crystal; symmetry; case; method; remark; result
Ru2RhCo3; P3m1; (11-20) slab, slab thickness = 3.9 Å; DFT (PBEsol); -; "density of states within about 0.2 eV of the Fermi level 1.291 states/eV per atom; spin polarisation near the Fermi level -20.06 %; largest spin moment on one atom 1.938 μB"
LaY2In3; P4/mmm; Al substituting for In (14-fold site), 1 in every 12 substituted; DFT (PBEsol); -; density of states within about 0.4 eV of the Fermi level 0.617 states/eV per atom
VTaCSe2; -; Br substituting for Se (next to 3 Ta) in a sheet, 25% Br; DFT (PBEsol); doubtful; work function 3.99 eV
ordered Ge0.125Si0.875; R3m; neutral Si vacancy (site 7 of 14), 48-atom supercell, Ge-rich conditions; MS-PBEl; doubtful: it includes the strain energy of another functional's geometry; defect formation energy 3.16 eV